europium digermanide (space group #164) | GGA-PBEsol | mean Fermi velocity: 2.465 10⁵ m/s | largest spin moment on one atom: 6.535 μB
PtCu (space group #65) | r²SCAN | mean Fermi velocity: 7.971 10⁵ m/s
TiPd (space group #166) | AM05 | mean Fermi velocity: 3.247 10⁵ m/s | energy relative to the CsCl type structure: 96.70 meV/atom
L10 AuCu (space group P4/mmm), at 3 GPa | WC (remark: doubtful) | mean Fermi velocity: 10.80 10⁵ m/s